Within PBEsol, ZrNiAl [#189] is found to have an E_f of -0.7 eV atom⁻¹.

Within r²SCAN, InTaO3 [#227] is found to have an atomic volume of 15 Å3/atom.

Within r2SCAN+U+rVV10, cubic Cs2NaFeCl6 is found to have a theoretical density of 3.42 g cm⁻³.

Within r²SCAN, Lu3Ga4Al5 [#123] is found to have a bulk modulus of 82 GPa.

KLiSO4 [P63] was studied in r2SCAN0, where its net magnetization equals 0.0 μB per atom.

Cs3ZrAs2 [#72] was studied in r2SCAN+rVV10 (remark: the magnetic order is undecided), where its net magnetization equals 0.0 μB per atom.

Within r2SCANh, BaAgSeF [#129] is found to have an atomic volume of 22 Å3/atom.

YAc3Te6 [#11] was studied in HSE06, where its computed minimum direct band gap equals 0.84 eV.

Within HSE06, Ca2SiS4 [#62] is found to have a net magnetization of 0.0 μB per atom.

GdCo3Be2 [#191] was studied in r²SCAN, where its atomic volume equals 12 Å3/atom.

Yb2NiPb [Amm2] was studied in PBE, where its net magnetization equals 0.0 μB per atom.

Within r²SCAN, tetragonal Ba2MgSi2O7 is found to have an atomic volume of 15 Å3/atom.

Rb2LiVCl6 [#166] was studied in r²SCAN, where its atomic volume equals 25 Å3/atom.

Within r2SCAN+rVV10, C20Sb3O2F5 [P1] is found to have an E_f of -0.7 eV atom⁻¹.

Within r²SCAN, NaTl3 [P63/mmc] is found to have a net magnetization of 0.0 μB per atom.

KInSn2S6 [#12] was studied in r²SCAN, where its net magnetization equals 0.0 μB per atom.

CuZrF6 [#87] was studied in r²SCAN, where its atomic volume equals 16 Å3/atom.

MnRhAs [#189] was studied in r2SCAN+rVV10, where its shear modulus of elasticity equals 56 GPa and its Young modulus equals 149 GPa.

Within r²SCAN, EuNi5H4 [#65] is found to have an atomic volume of 9 Å3/atom.

trigonal Bi2Ge2Te5 was studied in r2SCAN+D4, where its atomic volume equals 32 Å3/atom.

LiCuP2O6 [#15] was studied in HSE06, where its computed band gap equals 4.2 eV.

CuCl2 [#29] was studied in r2SCAN+rVV10, where its theoretical density equals 3.64 g cm⁻³, its decomposition energy ΔEd (compound minus competing phases) equals 22 meV per atom and its cohesion energy equals 3.03 eV atom⁻¹. In experiments on CuCl2 (C2/m), the density is 3.39 g/cm³ (293 to 298 K) and the cohesive energy is 2.85 eV per atom (heats of formation).

Within the learned potential PET-MAD, at its own relaxed structure and not DFT's, MoGeAs [#71] is found to have a volume V after geometry optimisation with a machine-learned force field of 17.20 Å3/atom, a MLFF-predicted E_form after MLFF relaxation of -0.072 eV atom⁻¹ and a MLIP energy above competing phases (MLIP-relaxed structures) of 149 meV per atom.

Within DD-r2SCANH, K3P [#194] is found to have a computed band gap of 1.4 eV.